Calculated properties

compound, case, theory, remark, result
3 Ru atoms clustered on an α-cristobalite SiO₂(101) surface having 4.9 single surface hydroxyls (one OH per Si) per nm², "best structure from the search, no reaction with the substrate", rev-vdW-DF2, the same calculation in r2SCAN+rVV10 missed its lab check; may include a change of the surface itself; rests on an intact structure that is metastable against reacting with the surface; a cluster changed between flat and heaped in this method; the flat form isn't level, binding energy per atom relative to isolated adatoms (positive = bound) 2.23 eV; energy cost of splitting off one atom as an isolated adatom 3.52 eV; excess energy per atom relative to the bulk metal 4.06 eV; mean adsorption energy per atom relative to free atoms (positive = exothermic) 3.10 eV
Ru3 cluster on Co(0001), "best structure from the search, no reaction with the substrate", RPBE, the same calculation in r2SCAN+rVV10 missed its lab check; its magnetic state differs between methods, binding energy per atom relative to isolated adatoms (positive = bound) 0.35 eV; energy cost of splitting off one atom as an isolated adatom 0.72 eV; excess energy per atom relative to the bulk metal 1.44 eV; mean adsorption energy per atom relative to free atoms (positive = exothermic) 4.53 eV
"a 6-atom Au cluster on a free monolayer of MoS2, with one top S in 16 missing", "lowest form found, unreacted with the surface", rev-vdW-DF2, the same calculation in r2SCAN+rVV10 missed its lab check; each separated part has a vacancy of its own, binding energy per atom relative to isolated adatoms (positive = bound) -0.43 eV; energy cost of splitting off one atom as an isolated adatom -0.75 eV; dissociation energy into adsorbed 4-atom and 2-atom clusters -0.40 eV; dissociation energy into adsorbed 3-atom and 3-atom clusters -0.34 eV
2-atom Ru cluster on bare Ta-terminated θ-TaN(0001), "best structure from the search, no reaction with the substrate", GGA-PBEsol, the same calculation in r2SCAN+rVV10 missed its lab check, binding energy per atom relative to isolated adatoms (positive = bound) -0.16 eV; energy cost of splitting off one atom as an isolated adatom -0.31 eV; excess energy per atom relative to the bulk metal 0.01 eV; mean adsorption energy per atom relative to free atoms (positive = exothermic) 7.76 eV
Ti6 cluster on Cu(100), "best structure from the search, no reaction with the substrate", RPBE, "the same calculation in r2SCAN+rVV10 missed its lab check; a larger cell may hold a lower, longer shape; rests on an intact structure that is metastable against reacting with the surface", binding energy per atom relative to isolated adatoms (positive = bound) 0.83 eV; energy cost of splitting off one atom as an isolated adatom 0.96 eV; excess energy per atom relative to the bulk metal 0.90 eV; mean adsorption energy per atom relative to free atoms (positive = exothermic) 3.91 eV; dissociation energy into adsorbed 4-atom and 2-atom clusters 0.95 eV; dissociation energy into adsorbed 3-atom and 3-atom clusters 0.86 eV
a 3-atom Cu cluster on bare InP(110), "lowest form found, unreacted with the surface", rev-vdW-DF2, the same calculation in r2SCAN+rVV10 missed its lab check; an atom lies within the surface; may include a change of the surface itself; includes the cost of raising sunken adatoms to the surface; rests on an intact structure that is metastable against reacting with the surface; a cluster reacted with the surface in this method; the flat form isn't level, binding energy per atom relative to isolated adatoms (positive = bound) 0.47 eV; energy cost of splitting off one atom as an isolated adatom 0.36 eV
a 4-atom Rh cluster on bare GaN(10-10), "lowest form found, unreacted with the surface", GGA-PBEsol, "the same calculation in r2SCAN+rVV10 missed its lab check; a larger cell may hold a lower, longer shape", binding energy per atom relative to isolated adatoms (positive = bound) 1.01 eV; energy cost of splitting off one atom as an isolated adatom 1.32 eV; excess energy per atom relative to the bulk metal 1.90 eV; mean adsorption energy per atom relative to free atoms (positive = exothermic) 4.77 eV; dissociation energy into adsorbed 2-atom and 2-atom clusters 1.00 eV
Pt6 cluster on Ta(110), "best structure from the search, no reaction with the substrate", GGA-PBEsol, the same calculation in r2SCAN+rVV10 missed its lab check, binding energy per atom relative to isolated adatoms (positive = bound) 0.04 eV; energy cost of splitting off one atom as an isolated adatom 0.09 eV; excess energy per atom relative to the bulk metal -1.28 eV; dissociation energy into adsorbed 4-atom and 2-atom clusters 0.24 eV; dissociation energy into adsorbed 3-atom and 3-atom clusters 0.30 eV